* TaNbSb₂ [P1, no. 1], P1 order: DFT-PBE (remark: doubtful: it includes the strain energy of another functional's geometry) E − E(Pc ordering) 0.200 meV per atom